{"formula": "amorphous Ga-Zn oxide (Ga:Zn = 1:5)", "case": "Zn atom (bonded to 3 O and 1 H; to 4 O without the defect; 1.54 Å from the defect) at an O vacancy holding one H (charge -1; as H on metal; the missing O was bonded to 1 Ga and 2 Zn; nearest metals Ga at 1.5 Å, Zn at 1.5 Å, Zn at 1.9 Å, Zn at 3.1 Å and Zn at 3.2 Å)", "xc": "r2SCAN meta-GGA", "remark": "not checked against measurements; a learned potential made the glass; it may ionize in a larger cell; metals trap two of the electrons, and in HSE06 such forms are almost never as stable as charge +1; without the cell's charged background, about 0.2 eV higher per unit of positive charge; with the core hole its sign may differ", "initial-state Zn 1s binding-energy shift (relative to its element's mean in the defect-free film) [eV]": 0.39, "initial-state Zn 1s binding-energy shift (relative to the same atom without the defect) [eV]": 0.84}